O2* dissociation to 2 O* on CH3/Ru(0001) at a coverage of 5.9 CH3/nm² (1.02 nm² cell) was studied in r²SCAN+rVV10//rev-vdW-DF2 (remark: the same calculation in rev-vdW-DF2 missed its lab check on clean surfaces' barriers; any barrier to entering the layer is left out), where its ETS relative to the gas-phase reactant equals -2.08 eV. the reaction Ir(MeCp)(cod)* → Ir(cyclo[CCH2CH2CHCHCH2CH2CH])(MeCp)* + H* on Ir(111) precovered with 7.4 O per nm² (1.61 nm² cell, cod: 1,5-cyclooctadiene) was studied in rev-vdW-DF2 (remark: this method missed its lab check on clean surfaces' barriers; any barrier to entering the layer is left out), where its ETS relative to the gas-phase reactant equals 0.01 eV. Within optB88-vdW//rev-vdW-DF2, the formation of HCO* and OH* from HCOOH* on rhodium (111) precovered with PF3 at an areal density of 3.0 × 10¹⁴ cm⁻² (1.01 nm² cell) (remark: the same calculation in rev-vdW-DF2 missed its lab check on clean surfaces' barriers; the barrier may be too high, as the path starts above the reactants' lowest state; any barrier to entering the layer is left out) is found to have an ETS relative to the gas-phase reactant of -0.30 eV. the reaction Mo((CH3)3CN)2(N(CH3)2)2* → Mo(CH3C(CH2)(CH3)N)((CH3)3CN)(N(CH3)2)2* + H* on Mo(321) precovered with 7.8 O per nm² (1.67 nm² cell) was studied in rev-vdW-DF2 (remark: this method missed its lab check on clean surfaces' barriers; the layer rearranges into a higher form than its reference, and a lower one may exist), where its ETS relative to the gas-phase reactant equals -1.88 eV and its ETS(covered) − ETS(clean), both relative to the gas phase equals 2.20 eV.